Mg3PdAu (space group Cmcm), (110) surface, 9.0 Å film
functional: HSE06
remark: doubtful: it includes the strain energy of another functional's geometry
surface formation energy: 1.08 J m-2

Cu1 Ge2 Hf2 (space group C2/m), (100) surface plane, 8.9 Å film
functional: r2SCAN
theoretical VBM–CBM gap: 0.00 eV

Cs2LaLuS4 (space group P-3m1), neutral H interstitial, 32-atom cell
functional: BEEF-vdW
net spin magnetization integrated over the cell: 1 μB
maximum atom-resolved spin moment: 0.109 μB

Al4 Co3 Ni1 (space group P4/mmm), Cu dopant on a Co site (site 2 of 2), 1 in 12
functional: LDA
remark: doubtful
net spin magnetization integrated over the cell: 0.002 μB

Ca3 Mg1 N1 (space group Pm-3m), Bi dopant on a Mg site, 1 in 8
functional: TM
remark: doubtful: it includes the strain energy of another functional's geometry
substitution energy: -2.48 eV

Ge2 Ru2 Sc1 (space group I4/mmm), neutral Ge self-interstitial, 25-atom cell
functional: SG4
electronic density of states near the Fermi level (within about 0.4 eV): 0.500 states/eV per atom

ordered InSe<sub>0.25</sub>S<sub>0.75</sub>, freestanding sheet
functional: r2SCAN
formation enthalpy: -0.69 eV/atom

In1 Ru1 Sc1 (space group P-62m)
functional: r2SCAN
length of lattice vector a: 7.596 Å
c-axis lattice parameter: 3.359 Å
density ρ: 7.742 g cm⁻³
nearest-neighbor distance averaged over all atoms: 2.782 Å
minimum nearest-neighbour distance: 2.714 Å

Pd6 Sn1 Te2 (space group I4mm), (100) surface plane, 8.0 Å film
functional: optB88-vdW
remark: doubtful: it includes the strain energy of another functional's geometry
surface formation energy: 1.01 J m-2

Au6 Ca2 Sb1 (space group P-3m1), (10-10) surface plane, 5.5 Å film
functional: HISS
work function Φ: 3.90 eV

Mo3 Ti4 (space group C2/m), (100) surface plane, 9.5 Å film
functional: r2SCAN
electronic density of states near the Fermi level (within about 0.2 eV): 1.198 states/eV per atom

C1 Mo2 Ta1 (space group P6<sub>3</sub>/mmc)
functional: r²SCAN+SOC
electronic density of states near the Fermi level (within about 0.2 eV): 0.684 states/eV per atom

Mo1 V6 W5 (space group Immm), (001) surface plane, 6.4 Å film
functional: BEEF-vdW
work function Φ: 5.00 eV

Be1 Mg5 S3 Te3 (space group Cm)
functional: PBEsol
electron effective mass: 0.23 mₑ

Hg1 S1 (space group P4<sub>2</sub>/mnm), Au dopant on a Hg site, 1 in 16
functional: HSE06
theoretical widest DOS gap near the Fermi level E<sub>F</sub>: 0.236 eV
theoretical E<sub>LUMO</sub> − E<sub>HOMO</sub>: 0.000 eV
experiment: undoped Hg1 S1 (cinnabar (alpha), P3121): band gap 2.1 eV (direct)

Pt8 V1 (space group I4/mmm), (110) surface plane, 5.9 Å film
functional: PBEsol
electronic density of states near the Fermi level (within about 0.2 eV): 0.981 states/eV per atom

Al3 Ga4 Sb7 (space group R3), neutral Sb vacancy (next to 3 Al and 1 Ga), 28-atom cell, from the pure elements
functional: SCAN+rVV10
remark: doubtful: it includes the strain energy of another functional's geometry
ΔE<sub>f</sub>: 3.67 eV

Al1 Gd1 Ni1 (space group P-62m), (10-10) surface plane, 5.9 Å film
functional: HSE06
work function Φ: 2.79 eV

sillimanite (Al2SiO5) (space group Pnma), Zn substituting for Si, 1 in 4
functional: PBEsol
net spin magnetization integrated over the cell: 2 μB
maximum atom-resolved spin moment: 0.583 μB

KNa2Au3As2 (space group R-3m), neutral K vacancy, 32-atom cell
functional: r2SCAN
mean outward relaxation of the nearest neighbours around the defect: -0.111 Å
largest displacement magnitude among host-lattice atoms: 0.419 Å

B2 Ba2 Mg1 S6 (space group C2/m), (100) surface plane, 14.9 Å film
functional: HISS+SOC
E<sub>vac</sub> − E<sub>VBM</sub>: 5.22 eV

Hf2 Se6 Ta1 (space group C2/m), freestanding sheet, 2 layers
functional: rVV10
electronic density of states near the Fermi level (within about 0.2 eV): 0.341 states/eV per atom

KAg3ZrS4 (space group P-43m)
functional: MS-PBEl
electron effective mass: 0.34 mₑ

Al5 As3 In1 N3 (space group Cm), Ge dopant on an As site (site 2 of 3), 1 in 9
functional: r2SCAN
length of lattice vector a: 13.03 Å
cell length b: 3.646 Å
c-axis lattice parameter: 8.705 Å
average nearest-neighbor distance at the 4-coordinate dopant site: 2.425 Å
relative change in volume per atom: -0.232 %

C1 Cr2 Si2 Y2 (space group C2/m), (100) surface plane, 4.3 Å film
functional: r²SCAN+rVV10
magnetic moment: 1.19 μ_B/atom

As5 B2 Ga3 (space group Imm2)
functional: HSE06
theoretical widest DOS gap near the Fermi level E<sub>F</sub>: 1.337 eV
theoretical E<sub>LUMO</sub> − E<sub>HOMO</sub>: 1.337 eV

La1 Mg1 Pd2 Zn1 (space group I-4m2), neutral Mg vacancy, 25-atom cell, from the pure elements
functional: r²SCAN+SOC
remark: doubtful: it includes the strain energy of another functional's geometry
ΔE<sub>f</sub>: 1.50 eV

Au4 Pd3 Ti2 (space group C2/m)
functional: HSE12
theoretical VBM–CBM gap: 0.00 eV

Pd4 Pt1 (space group I4/m)
functional: r2SCAN
volume: 15.0 Å3/atom

In1 Mg2 N1 (space group P6<sub>3</sub>/mmc), (11-20) surface plane, 8.0 Å film
functional: r2SCAN
nearest-neighbor distance averaged over all atoms: 2.286 Å
separation of the film's two opposite outermost atomic planes: 6.246 Å
minimum nearest-neighbour distance: 1.977 Å

Al1 Fe1 Si1 (space group I4mm), neutral Fe vacancy, 27-atom cell, from the pure elements
functional: r2SCAN
ΔE<sub>f</sub>: 2.16 eV

Cd2 Hg1 S1 Se2 (space group Cmc2<sub>1</sub>)
functional: r2SCAN
formation enthalpy: -0.59 eV/atom